Computed values

Ba2ScBiTi2O9 (Cmmm); hybrid DFT (HSE06); theoretical direct gap E_g,dir: 3.811 eV
La2CrRu3P4 (P-4m2); PET-OMat-S (machine-learned potential); mean atomic volume: 17.0 Å^3/atom
TiPd5Si (P4/mmm); DFT-PBEsol; DOS near E_F (about ±0.2 eV): 0.433 states/eV per atom; Hill-averaged shear modulus G_H: 82.21 GPa; isotropic Young's modulus in the Voigt–Reuss–Hill (VRH) scheme: 216.8 GPa; C11: 282.5 GPa; C12: 168.1 GPa; C13: 146.9 GPa
BeCo2Si (P4/mmm); r²SCAN+rVV10; DOS near E_F (about ±0.2 eV): 0.386 states/eV per atom; average Fermi velocity: 2.562 10⁵ m/s
MgNiAg4Si2S8 (Amm2); DFT-PBEsol; DOS near E_F (about ±0.4 eV): 0.377 states/eV per atom; spin polarization ratio near the Fermi energy: -12.07 %; maximum spin magnetic moment on a single atom: 0.830 μB
WTeO6 (Cmmm), -0.8% isotropic strain within the (100) plane; DFT-PBEsol (remark: doubtful); harmonic average of the effective mass of holes over crystal directions: 1.683 m₀
GdCu2 (Imma); DFT (r2SCAN); magnetic moment per atom: 2.49 Bohr magnetons per atom
Au5Zn4Ge (P4/mmm), at 16 GPa; hybrid DFT (HSE06); theoretical energy band gap: 0.00 eV
HfInSn (Cmcm); PET-MAD-S 1.6 (machine-learned potential); enthalpy of formation: -0.24 eV/atom
ordered Sb2S0.5Se2.5 (C2/m), -3.6% (001) biaxial strain, out-of-plane dimension fixed; MS1; theoretical energy band gap: 0.00 eV
Ti5Te4 (I4/m); TM; DOS near E_F (about ±0.2 eV): 1.096 states/eV per atom
USbBi (P4/nmm), +1.2% isotropic strain within the (100) plane; SevenNet-0 (machine-learned potential); mean atomic volume: 29.0 Å^3/atom
ordered Hf0.5Ti0.5O2 (P-421m), +1% (001) biaxial strain, out-of-plane dimension fixed; DFT-PBEsol; average nearest-neighbor distance: 1.975 Å; minimum first-shell coordination distance d_min of Ti: 1.939 Å; maximum first-shell Ti–neighbour separation r_max: 2.033 Å
C10H8Cl2F2N2Pt (P-1); rVV10; theoretical direct gap E_g,dir: 2.271 eV
C16H16N2S4 (P-1); r²SCAN+D3(BJ) (remark: doubtful); harmonic average of the effective mass of holes over crystal directions: 6.656 m₀
Ag3Cd2AsO6 (C2/m); DFT (r2SCAN); crystallographic density D_x: 7.074 g/cc; average nearest-neighbor distance: 1.987 Å; length of lattice vector a: 5.596 Å; length of lattice vector b: 9.755 Å; unit cell dimension c: 6.512 Å; β (conventional cell): 108.2 °